Computed values

rhombohedral TeSe₂ (R3̄m), ultrathin sheet, layer count 3
functional: DFT-LDA
CBM depth below vacuum: 5.41 eV

LiInI4O12, Sn substituting for I (site 2 of 2) in a sheet, 1 in 8
functional: HISS
remark: doubtful
CBM depth below vacuum: 4.70 eV

Sn4GeTe5 (I4), (110) surface, 13.9 Å film
functional: DFT (PBEsol)
CBM depth below vacuum: 3.72 eV

monoclinic WSSe (Pm), ultrathin sheet, layer count 2
functional: DFT-LDA
remark: doubtful
CBM depth below vacuum: 4.25 eV

β-RbCrCl₃, (100) slab, 12.0-Å-thick slab
functional: AM05
remark: not the ground state
CBM depth below vacuum: 3.03 eV

trigonal Rb₂LiCrI₆ (P3̄m1), (101̄0) slab, 20.5-Å-thick slab
functional: DFT (PBEsol)
CBM depth below vacuum: 4.01 eV

SrO2 (Immm), (100) surface, 10.5 Å film
functional: HISS
CBM depth below vacuum: 0.73 eV

tetragonal BaSe₂S (P4̄2₁m), (100) slab, 10.6-Å-thick slab
functional: mTASK
CBM depth below vacuum: 3.11 eV

MoSeTe (P63mc), sheet, 1 layer
functional: r2SCAN+D3(BJ)
remark: doubtful
CBM depth below vacuum: 3.54 eV

trigonal Sn₂TeS₆ (P3̄1m), ultrathin sheet, layer count 1
functional: HSE12s
CBM depth below vacuum: 4.82 eV

tetragonal SiSe₂ (P4̄m2), ultrathin sheet, layer count 2
functional: LDA+SOC
CBM depth below vacuum: 4.04 eV

monoclinic K₂OsBr₆ (C2/m), (110) slab, 17.6-Å-thick slab
functional: r2SCAN meta-GGA
CBM depth below vacuum: 5.15 eV

PbCd3S4 (Cm), (010) surface, 10.5 Å film
functional: r2SCAN meta-GGA
CBM depth below vacuum: 3.61 eV

tetragonal CuAsO₄ (I4₁md), (110) slab, 4.5-Å-thick slab
functional: PBEsol+U
CBM depth below vacuum: 7.32 eV

Cs2NaScH6, (110) film, about 9 Å thick, with F for the outermost H
functional: HSEsol
CBM depth below vacuum: 1.86 eV

monoclinic MoTlOI₄ (C2), ultrathin sheet, layer count 2
functional: TASK
remark: not the ground state
CBM depth below vacuum: 5.09 eV